Formula; Space group; Method; Remark; net magnetization [Bohr magnetons per atom]
monoclinic Ge₃O₄F₄; P2₁/c, No. 14; r2SCAN+rVV10; -; 0.0
tetragonal FeNF₃; I4₁md, No. 109; r2SCAN+U; -; 0.0
LuBe2CN; P3m1; DFT (r2SCAN); -; 0.0
tetragonal Lu₂O₂Te; I4/mmm, No. 139; DFT (PBE); -; 0.0
Fe4O4(P2O7); C2; DFT (PBE); -; 0.0
tetragonal Rb₂PtBr₅; I4/mmm, No. 139; HSEsol; -; 0.0
monoclinic Cs₂MnBr₄F₂; C2/m, No. 12; r2SCAN+U; -; 0.0
hexagonal Ca₃CrSbO₃; P6₃/m, No. 176; r2SCAN+rVV10; -; 0.0
orthorhombic K₄PtSe₅; Pmm2, No. 25; r2SCAN+rVV10; -; 0.0
orthorhombic stannous chlorofluoride (SnClF); Pnma, No. 62; DFT (r2SCAN); -; 0.0
monoclinic Sc(HF₂)F₂; C2/m, No. 12; DFT (r2SCAN); -; 0.0
Ta7Nb3Ir3Pt7; Pmm2; DFT (PBE); -; 0.0
thenardite-type cadmium orthosilicate; -; DFT (PBE); -; 0.0
monoclinic K₂Ta₃Cl₉; C2/m, No. 12; r2SCAN+rVV10; -; 0.0
zircon-type thulium(III) phosphate; -; DFT (r2SCAN); 4f moments left out; 0.0
CsMn4AsSe3; Amm2; r2SCAN+rVV10; -; 0.0
monoclinic Tl₂Mn(PO₄)₂(OH)₂; P2₁/c, No. 14; r2SCAN+U; the magnetic order is undecided; 0.0
tetragonal AuAlS₂; I-42d, No. 122; hybrid DFT (HSE06); -; 0.0
monoclinic ZnMn₄Fe₂O₇; C2, No. 5; r2SCAN+U; -; 0.0
tetragonal LiCo₂F₆; P4₂nm, No. 102; r2SCAN+U; -; 0.0
triclinic arsenious oxide (As₂O₃); P1, No. 1; r2SCAN+D4; -; 0.0
ferroelectric caesium dihydrogen arsenate; -; DFT (r2SCAN); -; 0.0
(NS2Cl2)2(S2O6); P-1; r2SCAN+D4; -; 0.0
LiB(OH)4; P21; r2SCAN+rVV10; -; 0.0